Computed values

| compound | space group | theory | magnetization M [μB per atom] |
|---|---|---|---|
| Eu₃SnI₂ (europium tin iodide) | P3̄m1 | r²SCAN+rVV10 | 0.00 |
| WNi intermetallic | I4₁/amd | r²SCAN | 0.47 |
| cubic perovskite CsCdF₃ | Pm3̄m | r²SCAN0 | 0.00 |
| KFeF5 | C2/c | r²SCAN+U | 0.00 |
| WCl₃ (tungsten chloride) | C2/m | r²SCAN+U+rVV10 | 0.00 |
| CsAgTe (cesium silver telluride) | I4/mmm | r²SCAN+rVV10 | 0.00 |
| Y₂CoGe₄ (yttrium cobalt germanide) | Amm2 | r²SCAN | 0.00 |
| CoB₄ (cobalt boride) | Pnnm | r²SCAN | 0.24 |